Simulation summary

Compound, Symmetry, Case, Theory, Remark, Highest phonon wavenumber at q = 0 (without LO–TO splitting) [cm^-1], experimental value
Co₄HfNbSi₄, Cmmm, "uniaxially strained by +2.4% along [100], zero transverse strain", HSE06, without LO-TO splitting, 528, -
Sr2ScBiO6, R-3, -, MACE-MPA-0+D3(BJ) (machine-learned potential), without LO-TO splitting, 700, -
PbTa2O6, P4/mmm, "+2.25% uniaxial strain along [001], other dimensions held", r2SCAN, without LO-TO splitting, 822, -
Ti2Cr, Cmcm, "-1.5% biaxial strain in the (001) plane, other dimensions held", PBEsol, without LO-TO splitting, 281, -
AlF₆Sb, C2/m, -, r2SCAN, without LO-TO splitting, 614, -
AsBaMn, P4/nmm, at the lattice parameters of BaMnP, r2SCAN, doubtful; without LO-TO splitting, 280, -
FeCo2Ga, Fm-3m, +1.5% uniaxial strain along [111], HSE06, without LO-TO splitting, 254, -
caesium hexafluoroosmate(V), R3̄m, under +2.4% shear between [11̄00] and [112̄0], r2SCAN, without LO-TO splitting, 677, -
C54 Al₂Ru, -, -3% isotropic strain within the (001) plane, LDA, without LO-TO splitting, 489, -
BiGa₂LaO₆, R3, -, HSE06, without LO-TO splitting, 716, -
Hf₂SSe₇Ti₂, P3m1, +1% isotropic strain within the (0001) plane, r2SCAN+D3(BJ), without LO-TO splitting, 316, -
rutile ruthenia, -, -0.75% isotropic strain within the (001) plane, HSE06, without LO-TO splitting, 738, "unstrained RuO2 (rutile, P42/mnm): highest zone-centre phonon 715 cm⁻¹ (B2g, highest of Raman-active modes only, Raman scattering)"
Ag₂GeHgSe₂Te₂, Fmm2, -3% axial strain in the [100] direction, PBEsol, without LO-TO splitting, 242, -
AlLaLi₂O₄, I4̄2m, -, optB88-vdW, without LO-TO splitting, 665, -
CLaN₂O₂Y, P3m1, at 20 GPa, PBEsol, without LO-TO splitting, 2212, -
AlMoPtW, F4̄3m, at the lattice parameters of WMoNiAl, HSE06, without LO-TO splitting, 338, -